crystal	space group	case	theory	vacuum work function [eV]
cubic IrCo₂Ga	F4̄3m	(110) facet, 4.1 Å thick	DFT-PBEsol	4.9
orthorhombic Pd₅Sn	Cmme	(110) facet, 4.5 Å thick	DFT-PBEsol	5.1
tetragonal BaRhIrSn₂	P4/nmm	(100) facet, 6.9 Å thick	vdW-DF-cx	3.3
La2AgCu	Pmn21	(010) surface, 22.4 Å film	HSE12	2.4
tetragonal Ti₆CBi₂	I4/mmm	(101) facet, 14.5 Å thick	WC	3.6
CaSc4Ga5	P4/mmm	(101) surface, 9.9 Å film	r²SCAN+D3(BJ)-ATM+SOC	3.5
orthorhombic Sc₂Pt₂Ga	Immm	(100) facet, 6.3 Å thick	HISS+SOC	4.1
SrCd2	Imma	(110) surface, 8.5 Å film	DFT (LDA)	3.3
monoclinic La₃Pd₂Sn₄	C2/m	(010) facet, 4.7 Å thick	DFT-HSE06	3.2
orthorhombic NbW	Cmmm	(010) facet, 6.8 Å thick	DFT-r2SCAN	4.8
Zr3Pt2AuAl3	P-62m	(10-10) surface, 11.8 Å film	DFT-PBEsol	3.8
MgZrSb	-	thin (100)-oriented layer, film thickness ~11 Å, plane indexed on the ordered lattice, Zn replacing the outermost Mg atoms	DFT (LDA)	3.9
rhombohedral PtPdAgB	R3m	(112̄0) facet, 7.7 Å thick	BLYP	4.4
tetragonal Ti₄FeZn	P4/mmm	(110) facet, 10.4 Å thick	HISS	4.3
Au8Cu	I4/mmm	(001) surface, 7.9 Å film	DFT-r2SCAN	5.0
full-Heusler ZrNi₂Sn	-	(110) facet, 11.0 Å thick	DFT-r2SCAN	4.1
Ta2Mo2CN	P-3m1	(10-10) surface, 13.4 Å film	HSE03+SOC	3.8
rhombohedral Ba₂SrZn₂Ga₂	R3̄m	(112̄0) facet, 9.0 Å thick	DFT-PBEsol	2.8
tetragonal VW₂	I4/mmm	(001) facet, 4.6 Å thick	r²SCAN+rVV10+SOC	3.9
tetragonal WIr₂Al	P4/mmm	(110) facet, 8.0 Å thick	SCAN+rVV10	5.1
monoclinic Y₃Ag₈	C2/m	(100) facet, 9.1 Å thick	DFT-r2SCAN	3.7
trigonal LaYZn₂In₂	P3̄m1	(112̄0) facet, 9.3 Å thick	DFT-HSE06	3.6
tetragonal ZrNi₂Ge₃	I4/mmm	(101) facet, 7.7 Å thick	DFT-HSE06	4.8
cubic Ca₈PN₄	F4̄3m	(001) facet, 10.5 Å thick	DFT-PBEsol	2.1